Simulation summary

Task: estimate the r²SCAN result for Se at the P position (site 3 of 3) in La2Ni4GeP3 [Cmm2, orthorhombic] (1 out of 9).
Answer: cell parameter a 5.687 Å, b 5.694 Å, unit-cell parameter c 10.06 Å, average bond length at the dopant site (5 nearest neighbors) 2.565 Å and relative change in mean atomic volume 2.354 %

Task: estimate the GGA-PBEsol result for cobaltous oxide(10-10) surface [P6_3mc, hexagonal] (film thickness 7.0 Å) (remark: not the ground state).
Answer: mean distance to the closest neighbouring atom 1.859 Å, vertical distance between the film's topmost and bottommost nuclei 6.215 Å and shortest interatomic contact 1.839 Å

Q: What does r²SCAN+D3(BJ) give for a neutral Ta vacancy (site 2 of 3) in TiTa5C3 [R3] (36-atom cell, from the pure elements)?
A: The formation energy is 6.0 eV.

Q: What does HSE give for the (001) surface of Cs2VF4 [I4/mmm] (14.6 Å film) (remark: not the ground state)?
A: The largest local magnetic moment (spin contribution) is 2.432 μB.